Simulation summary

ZnTe:P ([P] = 10^19.2 cm⁻³, growth temperature 1000 °C, anion share 0.3) was studied in VASP (PBEsol with hybrid band edges), where its log10 of the p-type carrier density in 1/cm³ equals 19.19, its acceptor transition level relative to the VBM equals 0.0447 eV, its log10 of the number of compensating elementary charges per cm³ equals 17.6 and its μ − μ_sat equals -0.0585 eV.

MoSe2, doped with 10^20.7 cm⁻³ Nb, grown at 700 °C with anion share 0.6 was studied in VASP (PBEsol with hybrid band edges), where its log10 of the p-type carrier density in 1/cm³ equals 20.70, its acceptor transition level relative to the VBM equals 0.147 eV, its decimal logarithm of the solubility in atoms per cubic centimetre equals 20.44 and its μ − μ_sat equals 0.196 eV.

Within HSE06 defect energies in mass action, GaSe:Cd ([Cd] = 10^16.55 cm⁻³, growth temperature 740 °C, anion share 1) is found to have a log10 of the p-type carrier density in 1/cm³ of 15.52, a log10 of the number of compensating elementary charges per cm³ of 13.58 and a μ − μ_sat of -0.0530 eV.

Within our DFT code (r2SCAN), a crystal of WSe2 with niobium doping of 10^19.83 per cm³, thermally annealed at 425 °C following 900 °C growth at anion share 0.3 under hydrogen at 10^−3.5 bar is found to have a log10 of the p-type carrier density in 1/cm³ of 19.83 and a μ − μ_sat of -0.596 eV.

WS2:Nb ([Nb] = 10^20.5 cm⁻³, growth temperature 1100 °C, anion share 0.88) was studied in VASP (PBEsol with hybrid band edges), where its log10 of the p-type carrier density in 1/cm³ equals 20.50, its acceptor transition level relative to the VBM equals 0.186 eV, its decimal logarithm of the solubility in atoms per cubic centimetre equals 20.56 and its μ − μ_sat equals -0.0389 eV.

GaSb:Cd ([Cd] = 10^20.01 cm⁻³, growth temperature 700 °C, anion share 0.9) was studied in HSE (33% exact exchange) defect energies in mass action, where its log10 of the p-type carrier density in 1/cm³ equals 20.01, its decimal logarithm of the solubility in atoms per cubic centimetre equals 20.06 and its μ − μ_sat equals -0.0275 eV.

Within our DFT code (r2SCAN), GaP:Be (10% InP, [Be] = 10^19.1 cm⁻³, growth temperature 1000 °C, anion share 0.45) is found to have a log10 of the p-type carrier density in 1/cm³ of 19.10 and a μ − μ_sat of -0.559 eV.

the 4H polytype of SiC containing 10^19.7 Ga dopant atoms/cm³ after 2200 °C growth in a 10^−2.5 bar hydrogen ambient with anion share 1 followed by annealing at 1950 °C was studied in HSE06 defect energies in mass action (remark: hydrogen from H2 or its compound with the anion, whichever gives it the lower chemical potential), where its log10 of the p-type carrier density in 1/cm³ equals 17.70, its decimal logarithm of the solubility in atoms per cubic centimetre equals 19.59 and its μ − μ_sat equals 0.0979 eV.